Si2H6 adsorbate on a Ni/Si-terminated NiSi(010) slab (bulk axes b < a < c) by rev-vdW-DF2 (remark: this method missed its lab check) -> E_ad (negative = bound) -0.95 eV, formation energy relative to SiH4(g) and H2(g) -0.84 eV
tetragonal (P42/nmc) ZrO2 with Lu on 6.25% of the cation sites and compensating vacancies on 1.56% of the O sites, clamped to the polar phase's (111) plane at +2% biaxial strain, in its own lowest orientation, one quasi-random Zr30Lu2O63 cell by r2SCAN+rVV10 (remark: not checked against measurements; the tetragonal cell is distorted, and is tetragonal only on average) -> average ion-clamped dielectric constant ε_∞ 4.98